DFT results

Calculations on the transition state of the gas-phase protolysis WH2Cp2 + HCl → WH2CpCl + CpH (reaction path with spin multiplicity 1) with ωB97X-D3(BJ) yield a bond-breaking W···C distance of 2.19 Å, a bond order (Mayer) of the W–C bond undergoing cleavage of 2.51, a bond-breaking H···Cl distance of 2.26 Å, a bond order (Mayer) of the H–Cl bond undergoing cleavage of 0.06, a length of the developing tungsten–chlorine bond of 3.32 Å and a W–Cl Mayer bond order (forming bond) of 0.37.